Computed values

Crystal	Symmetry	Method	Result
Ba3LaH9	P3m1	r2SCAN	ε∞ (r2SCAN) 4.04
Y4CoIr3Al4	No. 6	r2SCAN	bulk modulus B 116 GPa